Calculated properties

1. Si(100)-(2×1):OH,H (one pair per dimer, OH confined to one side of the dimer row), inhibitor layer of butanethiol (bound by BuSH + OH* → C4H9S* + H2O), 1.18 nm² periodic slab model: rev-vdW-DF2//r²SCAN+rVV10 (remark: r2SCAN+rVV10 missed its lab check on layers' densities and losses; this layer may not form) saturation packing density, limited by available sites or by a loss of over 0.5 eV in energy gain relative to the first molecule 3.4 molecules per nm²
2. NiLuB4 (space group #55), structure optimized with r2SCAN, axes chosen so that b > a > c: HSE06 hybrid DFT ballistic conductance per unit area across the (111) plane 0.514 ×10¹⁵ S/m²
3. InGaZnO4 in the amorphous phase, O atom (bonded to 1 In, 1 Ga and 1 Zn; 2.49 Å from the defect) at interstitial H (charge -1; as a hydroxyl; nearest metals Zn at 2.6 Å, Zn at 2.7 Å, In at 2.7 Å, Ga at 3.1 Å and Ga at 3.3 Å): HSE06 on r²SCAN geometries (remark: such values missed their lab check; a learned potential made the glass; metals trap two of the electrons, and in HSE06 such forms are almost never as stable as charge +1; includes a lasting rearrangement of the glass) nuclear quadrupole coupling constant C_Q of ¹⁷O -5.09 MHz
4. the reaction Al(N(CH3)2)Cl2* → Al(N(CH3)2)Cl* + Cl* on Al/Rh-terminated RhAl(110): harmonic transition-state theory on rev-vdW-DF2 (remark: this method missed its lab check on barriers) log10 k_fwd (s⁻¹) at 200 °C 11.4, log10 k_fwd (s⁻¹) at 300 °C 11.7, log10 k_fwd (s⁻¹) at 400 °C 11.8, log₁₀(k_−1/s⁻¹), reverse step, per site with θ = 1 for each reacting adsorbate, T = 300 °C 9.9, reactive sticking coefficient at 300 °C (log10) 0.0